Simulation summary

[DFT-r2SCAN] nickel monosilicide (Pnma), He_i diffusion, on the way He takes a site of Si and pushes that atom out, at the highest saddle for diffusion along [010], He next to 4 Ni and 3 Si, host Si displaced off the lattice sites: minimum He-Ni distance = 2.02 Å, minimum He-Si distance = 2.10 Å, He–vacancy distance (vacancy on the nearest ideal Si site) = 1.10 Å, He jump distance = 1.74 Å